Computed values

Task: estimate the r2SCAN result for the O$_{i}$-P$_{Ge}$ complex in zinc-blende Si$_{0.5}$Ge$_{0.5}$ (F$\bar{4}$3m, no. 216) (an ordered alloy, charge -1, C2v symmetry, atom: the defect's O, with 2 Si as neighbours).
Answer: Si–O–Si bond angle 128 °